Li₂RhCdIn in R3̄m, rhombohedral
functional: PBEsol, Reuss's bound at 300 K
Reuss bulk modulus at 300 K by PBEsol: 63 GPa

Th2Ni2I in P63/mmc
functional: PBEsol, Reuss's bound at 300 K
Reuss bulk modulus at 300 K by PBEsol: 62 GPa

V₃RuP₄ in Cmce, orthorhombic
functional: PBEsol, Reuss's bound at 300 K
Reuss bulk modulus at 300 K by PBEsol: 185 GPa

Ta₃Os in Pm3̄n, cubic
functional: PBEsol, Reuss's bound at 300 K
Reuss bulk modulus at 300 K by PBEsol: 260 GPa